Computed values

formula  space group  system  theory  remark  result  experiment
AlO4W  C2/m  Ta at the Al position, dopant: Ta, 16.7%  DD-r²SCANH  -  theoretical maximum gap around the Fermi energy 1.909 eV; theoretical gap between the highest occupied and lowest unoccupied levels 0.000 eV  -
I5KSn2  Fmmm  Al at the Sn position, sublattice concentration 1/8  HSE06  -  theoretical maximum gap around the Fermi energy 1.266 eV; theoretical gap between the highest occupied and lowest unoccupied levels 1.266 eV; total spin magnetic moment of the cell 1 Bohr magnetons; largest on-site spin moment 0.347 Bohr magnetons  -
SnBiSbTe4  -  sheet  HISS  -  theoretical maximum gap around the Fermi energy 1.064 eV; theoretical gap between the highest occupied and lowest unoccupied levels 1.064 eV  -
As2CaO8Sn  C2/m  neutral As vacancy, supercell size: 48 atoms  HISS  -  theoretical maximum gap around the Fermi energy 2.816 eV; theoretical gap between the highest occupied and lowest unoccupied levels 2.816 eV; total spin magnetic moment of the cell 1 Bohr magnetons; largest on-site spin moment 0.375 Bohr magnetons  -
LiNaTe  P-62m  Bi at the Te position (next to 6 Li and 3 Na), dopant: Bi, 5.56%  HSE06  doubtful: the k-mesh, or the interpolation on it, may be too coarse  theoretical maximum gap around the Fermi energy 2.035 eV  -
Br4Cl2SeTl2  I4/m  neutral Se vacancy, supercell size: 36 atoms  DSH  doubtful: the cell's symmetry or starting geometry may have kept it from a lower structure  theoretical maximum gap around the Fermi energy 1.855 eV; theoretical gap between the highest occupied and lowest unoccupied levels 1.855 eV  -
AuI2Rb3  I4/mmm  neutral Rb vacancy (next to 1 Au and 5 I), supercell size: 30 atoms  r2SCAN  -  theoretical maximum gap around the Fermi energy 3.264 eV; theoretical gap between the highest occupied and lowest unoccupied levels 0.000 eV  -
Cd5HgS3Se3  P3m1  Ga at the Hg position, sublattice concentration 1/4  HSE06  -  theoretical maximum gap around the Fermi energy 1.101 eV; theoretical gap between the highest occupied and lowest unoccupied levels 0.000 eV  -
O3SiZn  Ibam  Sn at the Si position, dopant: Sn, 12.5%  evGW0@r²SCAN  -  theoretical maximum gap around the Fermi energy 6.115 eV; theoretical gap between the highest occupied and lowest unoccupied levels 6.115 eV  -
stannite Cu2HgGeS4  I-42m  Se substituting for Ge, 1 in 5  SCAN0  -  theoretical maximum gap around the Fermi energy 1.985 eV; theoretical gap between the highest occupied and lowest unoccupied levels 1.985 eV  undoped Cu2HgGeS4 (high-temperature orthorhombic, Pmn21): band gap 1.6 eV
TaVO5  Pnma  Pd substituting for V, 1 in 4  r²SCAN+rVV10  doubtful: the moment doesn't fit the electron count, so bands are partly filled on this k-mesh  theoretical maximum gap around the Fermi energy 0.228 eV; theoretical gap between the highest occupied and lowest unoccupied levels 0.000 eV  -
I3MnRb  P-1  Br at the I position (4-fold site), sublattice concentration 1/18  GW (G0W0 from r²SCAN)  -  theoretical maximum gap around the Fermi energy 5.283 eV; theoretical gap between the highest occupied and lowest unoccupied levels 5.283 eV  -
Au3CsS2  P-3m1  -  HLE17  -  theoretical maximum gap around the Fermi energy 3.466 eV; theoretical gap between the highest occupied and lowest unoccupied levels 3.466 eV  -
Sr3CaSe4  Pm-3m  Ba substituting for Sr, 1 in 12  HSE06  -  theoretical maximum gap around the Fermi energy 2.990 eV; theoretical gap between the highest occupied and lowest unoccupied levels 2.990 eV  -
anatase (O2Ti)  -  -  rev-vdW-DF2+U  -  theoretical maximum gap around the Fermi energy 2.523 eV; theoretical gap between the highest occupied and lowest unoccupied levels 2.523 eV  band gap 3.2 eV (anatase, bulk)
AsBa3Na3Sb2  P-62m  neutral Sb vacancy, supercell size: 27 atoms  r2SCAN  -  theoretical maximum gap around the Fermi energy 0.550 eV; theoretical gap between the highest occupied and lowest unoccupied levels 0.000 eV  -
HfS6Sn2  -  freestanding sheet  r2SCAN  -  theoretical maximum gap around the Fermi energy 1.431 eV; theoretical gap between the highest occupied and lowest unoccupied levels 1.431 eV  -
N2SeZr2  P6_3/mmc  P at the N position, sublattice concentration 1/16  DD-r²SCANH  -  theoretical maximum gap around the Fermi energy 0.817 eV; theoretical gap between the highest occupied and lowest unoccupied levels 0.817 eV  -
Al6As7Ga  R3  Se at the As position (site 1 of 3), sublattice concentration 1/28  r2SCAN  -  theoretical maximum gap around the Fermi energy 1.789 eV; theoretical gap between the highest occupied and lowest unoccupied levels 0.000 eV  -
FeSO4F  C2/c  Br substituting for O (site 1 of 2), 1 in 16  LDA+U  not the ground state  theoretical maximum gap around the Fermi energy 1.437 eV; theoretical gap between the highest occupied and lowest unoccupied levels 0.000 eV  -
MnCl2Br2  P-1  neutral Cl vacancy, 30-atom cell  CAM-B3LYP  doubtful  theoretical maximum gap around the Fermi energy 3.250 eV; theoretical gap between the highest occupied and lowest unoccupied levels 3.250 eV  -
Al3Ca3O14SbSi2  P321  N at the O position (next to 1 Al and 1 Si), sublattice concentration 1/42  PBEsol  doubtful: the cell isn't fully relaxed  theoretical maximum gap around the Fermi energy 2.686 eV; theoretical gap between the highest occupied and lowest unoccupied levels 0.942 eV  -
CuO2Rb  C2/c  Cs at the Rb position, sublattice concentration 1/8  vdW-DF3-opt2  -  theoretical maximum gap around the Fermi energy 0.986 eV; theoretical gap between the highest occupied and lowest unoccupied levels 0.986 eV  -
AuCsPRb  Ama2  -  HSE06  -  theoretical maximum gap around the Fermi energy 1.525 eV; theoretical gap between the highest occupied and lowest unoccupied levels 1.525 eV  -